Computed values

h-BN in P63/mmc, interstitial Ti by r2SCAN+rVV10 -> nearest-neighbor Ti-N distance (charge state +2) 2.29 Å, nearest-neighbor Ti-N distance (charge state +1) 2.33 Å, nearest-neighbor Ti-B distance (charge state 0) 2.28 Å, nearest-neighbor Ti-B distance (charge state -1) 2.28 Å